Computed values

crystal  system  functional  remark  isotropic O-17 hyperfine coupling of the atom with the most spin (charge state +3) [MHz]
complex of a Ga vacancy and 2 added H near the a-Al2O3/a-InGaZnO4 interface  at a depth of 2.2 Å in amorphous InGaZnO4 from interface 1  HSE  one site in one model; this method missed its lab check  -40.0